| Formula | Method | Remark | E_seg relative to the most stable bulk Mo site (negative = bound) [eV] |
|---|---|---|---|
| in-plane diffusion of H in the Σ3 (111)/[1-10] symmetric tilt GB of BCC Mo | RPBE | the same calculation in r2SCAN missed its lab check | -0.88 |